{"compound": "ordered Hf0.5Zr0.5O2", "space_group": "Pc, #7", "system": "lanthanum replacing zirconium neighboring nitrogen replacing oxygen (La_Zr–N_O), polar orthorhombic phase, Hf and Zr in alternate (001) planes, charge +1, spin 1/2, on the O site with 2 Hf and 2 Zr at a mean 2.19 Å, about C1 symmetry, nucleus: Zr with 6 O at 1.97 to 2.25 Å and 1 N at 2.17 Å, 2.17 Å from the atom with the most spin", "method": "DFT-HSE06", "remark": "the isotropic part is numerically unsure by about 3 MHz; the isotropic part lacks core polarization", "principal ⁹¹Zr hyperfine value (smallest in size) [MHz]": 5.62, "principal ⁹¹Zr hyperfine value (middle in size) [MHz]": 5.77, "principal ⁹¹Zr hyperfine value (largest in size) [MHz]": 6.85}
{"compound": "monoclinic ZrO2", "space_group": "P21/c", "system": "Sc on Zr's site next to interstitial H, charge -1, spin 1/2, about C1 symmetry, nucleus: Zr with 7 O at 2.13 to 2.26 Å, with the most spin", "method": "DFT-HSE06", "remark": "hardly checked against measurements for such a metal; this charge is never the stable one; much of the isotropic part may be the PAW potential's error; the isotropic part is numerically unsure by about 3 MHz; the orbital term is left out, and may be large; the isotropic part lacks core polarization", "principal ⁹¹Zr hyperfine value (smallest in size) [MHz]": 50.6, "principal ⁹¹Zr hyperfine value (middle in size) [MHz]": 75.4, "principal ⁹¹Zr hyperfine value (largest in size) [MHz]": 93.6}